Simulation summary

| Formula | System | Method | Remark | Result |
|---|---|---|---|---|
| amorphous SiO2 with 4.1 OH per nm² | band of the symmetric C-H stretch of CH3 bonded to N (2 modes per cell) at the reacting site before the step O-H* + (O)2Hf(NEtMe)2* → (O)3Hf(NEtMe)* + HNEtMe (earlier: Hf(NEtMe)4 binds at O-H and loses NEtMe as HNEtMe, then the grafted group loses NEtMe as HNEtMe to another O-H), 1.5 nm² cell | PBEsol | not checked against measurements; one small patch, and a learned potential made the glass | infrared intensity (per cell, field normal to the surface) 95 km/mol |
| TiN(111), with a full layer of O in the places of the next N, and H on one O in three | band of the bend of OH bonded to three Ti (4 modes per cell) at the reacting site after the step O-H* + MoO2Cl2 → O-MoO2Cl* + HCl, 0.9 nm² cell | r²SCAN+rVV10 | not checked against measurements; an idealized termination; the product may have lower forms | infrared intensity (per cell, field normal to the surface) 16 km/mol |
| bare Ru(0001) surface | band of the symmetric stretch of H bonded to Ru and Si (mixed with the antisymmetric stretch of H bonded to Ru and Si; 2 modes per cell) at the reacting site before the step SiH3* → SiH2* + H* (earlier: SiH4 dissociates at its bond to H), 1.0 nm² cell | PBEsol | not checked against measurements; other bonds also changed, which the equation doesn't show | infrared intensity (per cell, field normal to the surface) 9.1 km/mol |
| otherwise hydrogen-terminated Si(111) surface | band of the antisymmetric deformation of GeH3 bonded to Si (4 modes per cell) at the reacting site after the step Ge2H6(g) → GeH3* + GeH3* (at two neighbouring top atoms (bare Si and bare Si)), 1.2 nm² cell | r²SCAN+rVV10 | not checked against measurements; the product may have lower forms | infrared intensity (per cell, field normal to the surface) 0.3 km/mol |
| pristine GaN(10-10) | band of the antisymmetric C-H stretch of CH3 bonded to N (the 2nd highest in wavenumber of 3 such; 12 modes per cell) at the reacting site after the step Hf(NMe2)4 → Hf(NMe2)3* + NMe2*, 1.0 nm² cell | PBEsol | not checked against measurements; the product may have lower forms | infrared intensity (per cell, field normal to the surface) 56 km/mol |
| hydroxylated α-Al2O3(0001), with 15.3 bridging OH per nm² | band of the O-H stretch of hydrogen-bonded OH bonded to two Al (the higher in wavenumber of 2 such; one mode per cell) at the reacting site after the step O-SiMe3* + AlMe3 → O-AlMe2* + SiMe4 (earlier: SiMe3(NMe2) binds at O-H and loses NMe2 as HNMe2), 1.4 nm² cell | PBEsol | not checked against measurements; the product may have lower forms | infrared intensity (per cell, field normal to the surface) 88 km/mol |
| (-111) facet of monoclinic HfO₂ hydroxylated to 2.3 terminal and 2.3 bridging OH sites per nm² | band of the O-H stretch of hydrogen-bonded OH bonded to two Hf (the higher in wavenumber of 2 such; one mode per cell) at the reacting site after the step O-H* + Si2Cl6 → O-Si(SiCl3)Cl2* + HCl (SiCl3 = trichlorosilyl), 1.3 nm² cell | rev-vdW-DF2 | not checked against measurements; the product may have lower forms | infrared intensity (per cell, field normal to the surface) 54 km/mol |
| clean Si₀.₂₅Ge₀.₇₅(001)-2×1 | band of the Si-P stretch of PH2 bonded to Si (mixed with the motion of the slab's own bonds; one mode per cell) at the reacting site after the step PH3(g) → PH2* + H* (at the two atoms of one dimer (bare Si and bare Si)), 2.5 nm² cell | r²SCAN+rVV10 | not checked against measurements; the product may have lower forms | infrared intensity (per cell, field normal to the surface) 2.9 km/mol |
| β-Si3N4(0001) with 6.0 NH2 and 6.0 NH per nm² | band of the skeletal bend at C bonded to three C and Ru (mixed with the C-C stretch of CH2 bonded to two C; antisymmetric Ru-C stretch of CH bonded to two C and Ru; the lower in wavenumber of 2 such; one mode per cell) at the reacting site after the step N-H* + Ru(EtCp)(dmpd) → N-Ru(EtCp)* + Hdmpd (dmpd = 2,4-dimethylpentadienyl), 1.5 nm² cell | PBEsol | not checked against measurements; the product may have lower forms; rough, from few k-points | infrared intensity (per cell, summed over both in-plane directions) 0.5 km/mol |
| θ-TaN(0001), with a full layer of NH in the places of the next N | band of the antisymmetric Ta-N stretch of NH bonded to three Ta (mixed with the skeletal bend at NH bonded to three Ta; the higher in wavenumber of 2 such; 7 modes per cell), 0.9 nm² cell | r²SCAN+rVV10 | not checked against measurements; an idealized termination | infrared intensity (per cell, field normal to the surface) 0.0 km/mol |
| bare Ge(001)-2×1 | band of the symmetric P-H stretch of PH2 bonded to Ge (one mode per cell) at the reacting site after the step PH3(g) → PH2* + H* (at the two atoms of one dimer (bare Ge and bare Ge)), 2.6 nm² cell | PBEsol | not checked against measurements; the product may have lower forms; rough, from few k-points | infrared intensity (per cell, summed over both in-plane directions) 7.5 km/mol |
| a-InGaZnO₄, bare surface | band of the rock of CH3 bonded to Al (mixed with the rock of CH3 bonded to Ga; the highest in wavenumber of 4 such; one mode per cell) at the reacting site before the step AlMe2* → AlMe* + Me* (earlier: AlMe3 monomer dissociates at its bond to Me), 1.2 nm² cell | PBEsol | not checked against measurements; one small patch, and a learned potential made the glass | infrared intensity (per cell, field normal to the surface) 5.4 km/mol |
| bare Ir(111) | band of the bend of CH bonded to two C and Pt (mixed with the C-C stretch of CH bonded to two C and Pt; the highest in wavenumber of 4 such; one mode per cell) at the reacting site after the step Pt(MeCp)Me3 → Pt(MeCp)Me2* + Me*, 1.0 nm² cell | r²SCAN+rVV10 | not checked against measurements; other bonds also changed, which the equation doesn't show; the product may have lower forms | infrared intensity (per cell, field normal to the surface) 0.3 km/mol |
| bare Mo(110) surface | band of the symmetric Si-F stretch of F bonded to Mo and Si (one mode per cell) at the reacting site before the step F* + SiF3* → SiF4 (earlier: SiF4 dissociates at its bond to F), 1.1 nm² cell | r²SCAN+rVV10 | not checked against measurements | infrared intensity (per cell, field normal to the surface) 17 km/mol |